{"compound": "ε-molybdic anhydride", "system": "ultrathin sheet, 2-layer", "method": "LDA", "CBM depth below vacuum [eV]": 7.09, "measured": "MoO3 (Pnma): electron affinity 6.4 eV"}
{"compound": "monoclinic ordered Zr0.5Ti0.5S2", "space_group": "P21/m", "system": "(0 1 0)-oriented surface, d_slab = 5.5 Å", "method": "PBEsol", "CBM depth below vacuum [eV]": 5.64}
{"compound": "trigonal ordered GaSe0.5S0.5", "space_group": "P-3m1", "system": "ultrathin sheet, 1 layer thick", "method": "HSE06@PBE", "remark": "doubtful", "CBM depth below vacuum [eV]": 3.54}
{"compound": "tetragonal hafnium(IV) oxide (HfO2)", "space_group": "P42/nmc", "system": "(1 0 0)-oriented surface, d_slab = 5.3 Å", "method": "PBEsol", "CBM depth below vacuum [eV]": 2.10, "measured": "HfO2 (phase not stated): electron affinity 2.5 eV"}
{"compound": "wurtzite Si0.5Ge0.5", "space_group": "P63mc", "system": "(10-10)-oriented surface, 16.9 Å layer with hydrogen surface passivation", "method": "HSE06@PBE", "CBM depth below vacuum [eV]": 3.39}
{"compound": "3C-carborundum", "space_group": "F-43m", "system": "(1 1 0)-oriented surface, 6.2 Å layer with hydrogen surface passivation", "method": "PBEsol", "CBM depth below vacuum [eV]": 2.82}
{"compound": "monoclinic In6Se5S", "space_group": "Cm", "system": "ultrathin sheet, 2-layer", "method": "PBE0@PBE", "remark": "doubtful", "CBM depth below vacuum [eV]": 4.15}
{"compound": "orthorhombic HfSnO4", "space_group": "Cmmm", "system": "(0 1 0)-oriented surface, d_slab = 10.3 Å", "method": "PBE", "CBM depth below vacuum [eV]": 5.68}
{"compound": "orthorhombic ordered Ge0.5Si0.5O2", "space_group": "Pmn21", "system": "(1 0 0)-oriented surface, d_slab = 8.4 Å", "method": "PBEsol", "CBM depth below vacuum [eV]": 5.74}
{"compound": "corundum-type diindium trioxide", "system": "(0001)-oriented surface, d_slab = 7.4 Å", "method": "PBE", "CBM depth below vacuum [eV]": 5.08, "measured": "In2O3 (Ia-3): electron affinity 4.45 eV"}
{"compound": "ordered Sn0.5Ge0.5S0.5Se1.5", "system": "ultrathin sheet", "method": "r2SCAN", "remark": "doubtful", "CBM depth below vacuum [eV]": 5.52}
{"compound": "rhombohedral KO3Br", "space_group": "R3m", "system": "(11-20)-oriented surface, d_slab = 8.9 Å", "method": "WC", "CBM depth below vacuum [eV]": 2.44}